r2SCAN gives rhombohedral Na2 O6 Ta1 V1 (R3, no. 146) a net spin moment of 0.00 μB per atom.
r²SCAN+rVV10 predicts that LiBr3·2H2O (P1) has a mean atomic volume of 16.6 Å^3/atom.
HSE06 gives monoclinic calcium azide (Ca(N<sub>3</sub>)<sub>2</sub>) (C2/c, no. 15) a calculated band gap of 4.98 eV.
r2SCAN predicts that orthorhombic Al1 Y1 (Cmcm, no. 63) has a net spin moment of 0.20 μB per atom.
r2SCAN predicts that cubic Co1 H3 Y1 (Pm-3m, no. 221) has a maximum local moment m<sub>max</sub> of 0.84 Bohr magnetons, a net magnetization of 0.00 T, a magnitude of the spin polarisation of the Fermi-level density of states of 0.0 % and a FM stabilisation energy against the most favourable competing order of -66 meV per magnetic atom.
r2SCAN predicts that CaGeN2 (I-42d) has a high-frequency dielectric constant of 5.20.
r2SCAN gives orthorhombic As1 Li1 Zr1 (Pnma, no. 62) a net spin moment of 0.00 μB per atom.
r2SCAN predicts that KSc2AsS2 (P-3m1) has a mean atomic volume of 22.3 Å^3/atom.
r2SCAN gives cubic Ir2 Li1 Sb1 (Fm-3m, no. 225) a mean atomic volume of 14.6 Å^3/atom.
r2SCAN predicts that trigonal As2 Cd2 Pb1 (P-3m1, no. 164) has a calculated minimum direct band gap of 0.25 eV.
anisotropic Eliashberg theory in PBEsol gives CaNbO3 (Pnma) a superconducting transition temperature from anisotropic Eliashberg theory of 0.1 K.
r²SCAN+rVV10 predicts that trigonal Ba2 Br3 Cd1 I3 (P31m, no. 157) (gap: HSE06, wavelength: 589, thickness: 500) has a calculated Kane energy at the minimum direct band gap of 0.76 eV.
r2SCAN gives rhombohedral Ho4 O9 Ra3 (R-3c, no. 167) (spin-paired calculation) a mean atomic volume of 17.2 Å^3/atom.
r2SCAN gives monoclinic Hf3 N5 Ta1 (Cm, no. 8) (wavelength: 633, thickness: 10) a minimum principal-axis plasma energy ħω_p,min of 3.70 eV, an intermediate principal plasma energy normalized to the largest of 0.71, an energy width ΔE of the transparent range above the lowest plasmon resonance of 0.00 eV, a reflectivity at 633 nm of 40 %, a plasmonic FOM (−Re ε/Im ε) at 633 nm of 0.00 and a CIELAB lightness of 59.
r2SCAN gives orthorhombic Co1 Si1 Ta1 (Pnma, no. 62) a crystal density of 11.38 g cm⁻³, a decomposition energy (negative if stable) of -121 meV atom⁻¹, a cohesion energy of 6.46 eV atom⁻¹ and a N(E<sub>F</sub>) of 0.22 per eV per atom.
derived from perturbation theory for the dielectric response (r²SCAN) gives beta-zirconium nitride bromide a largest principal refractive index of 2.48 and a largest principal Born effective charge of Zr of 5.10 e.